DFT results

* orthorhombic GaAlPSb [#25], [010] axis strained uniaxially by -2.4%: GGA-PBEsol largest Sb–ligand distance in the first coordination shell 2.609 Å, average transverse strain 0.594 %
* trigonal ScInAlN3 [#156], [0001] axis strained uniaxially by +3%: PBEsol on HSE06 bands + spin-orbit coupling 300 K electron mobility averaged over x, y and z 182.1 cm2/V·s, electron mobility along the stress direction at 300 K 182.3 cm2/V·s, mean transverse electron mobility (⊥ to the loading axis, 300 K) 182.0 cm2/V·s, directionally averaged hole mobility at 300 K 59.34 cm2/V·s, hole mobility along the stress direction at 300 K 36.72 cm2/V·s, μ_p (⊥ stress, avg., 300 K) 70.65 cm2/V·s
* hexagonal tungsten monocarbide: r²SCAN density of electronic states g(E) within roughly 0.2 eV on either side of the Fermi level 0.130 states/eV per atom, orientationally averaged unscreened plasma frequency 3.132 eV, ω_p (basal plane) 3.160 eV, Drude ħω_p (c-axis component) 3.077 eV, (ρλ)_avg over directions 28.04 10⁻¹⁶ Ω m², basal-plane resistivity scaling figure of merit (ρ_0λ) 26.54 10⁻¹⁶ Ω m²
* tetragonal HfTaC2 [#123], periodic 1/1 multilayer: GGA-PBEsol ΔE_f -0.86 eV/atom